Formula & Space group & System & Method & Remark & Surface energy [J/m²] \\
\hline
(130) Be$_4$ZrN$_4$ surface & I4/m, #87 & - & r2SCAN meta-GGA & - & 1.25 \\
(100) MnIrAl surface & P4/mmm, #123 & - & r2SCAN meta-GGA & - & 2.03 \\
(100) MnFe$_6$In$_4$TiO$_{18}$ surface & P2$_1$2$_1$2, #18 & - & r2SCAN+U & - & 1.16 \\
Nb3Mn3ZnGeSi(11-21) slab & P-6, No. 174 & - & r2SCAN meta-GGA & - & 1.97 \\
TcTe2O6 & I4cm & (110) surface & r2SCAN meta-GGA & may be polar & 0.78 \\
(100) Zr$_6$Ta$_2$WTc$_7$C$_8$ surface & Pmm2, #25 & - & r2SCAN meta-GGA & - & 1.98 \\
(112) Cs$_4$Zn$_3$CrO$_8$ surface & P$\bar{4}$, #81 & nonmagnetic calculation & r2SCAN meta-GGA & - & 0.36 \\
MnTe (manganese telluride) & F$\bar{4}$3m, #216 & (100) face & r2SCAN+rVV10 & - & 0.51 \\
(331) MnFe$_2$ surface & Fd$\bar{3}$m, #227 & - & r2SCAN meta-GGA & - & 2.09 \\
(0001) NbMn$_2$ Laves phase surface & - & - & r2SCAN meta-GGA & - & 2.60 \\
(10$\bar{1}$1) MoMn$_4$Fe$_3$ surface & R$\bar{3}$m, #166 & - & r2SCAN meta-GGA & - & 2.01 \\
(21$\bar{3}$1) Sc$_3$HfIrPt$_3$BiSb$_3$ surface & R3m, #160 & - & DFT (PBEsol) & may be polar & 1.58 \\
(010) Sr$_4$Y$_4$Mn$_2$Fe$_3$Zr$_3$O$_{24}$ surface & Cc, #9 & - & r2SCAN meta-GGA & perhaps lowered by a distortion & 1.16 \\
NbN (niobium nitride) & P$\bar{6}$2m, #189 & (11$\bar{2}$2) face & DFT (PBEsol) & - & 2.66 \\
(11$\bar{1}$) Si$_3$B$_{22}$C$_4$ surface & Cm, #8 & - & r2SCAN meta-GGA & may be polar & 2.71 \\
(110) Rh$_5$BeAl$_4$ surface & P4/mmm, #123 & - & r2SCAN meta-GGA & - & 2.22 \\
Sc6Hf2H15 & Imm2 & (011) surface & r2SCAN meta-GGA & - & 1.04 \\
(103) Ni$_2$Pd$_3$ surface & P4/mmm, #123 & - & r2SCAN meta-GGA & - & 1.74 \\
(001) W$_3$Se$_2$S$_{12}$ surface & P1, #1 & - & r2SCAN+D4 & - & 0.11 \\
ErFe4Si2 & Pnnm & (010) surface & r2SCAN meta-GGA & - & 2.09 \\
LiClO$_4$ (lithium perchlorate) & Pnma, #62 & (110) face & r2SCAN meta-GGA & - & 0.19 \\
(103) ErFeC surface & P4$_2$/mmc, #131 & - & r2SCAN meta-GGA & - & 1.80 \\
LiGaI$_4$ (lithium tetraiodogallate) & P2$_1$/c, #14 & (11$\bar{1}$) face & r2SCAN+rVV10 & - & 0.16 \\
Co4Ni & P21/m & (20-1) surface & r2SCAN meta-GGA & - & 2.40 \\